Within rev-vdW-DF2, VSb₃S₈ (R3̄m, no. 166) (at the lattice parameters of VSb₃Se₈) is found to have a net magnetic moment μ of 0.0 μ_B/atom.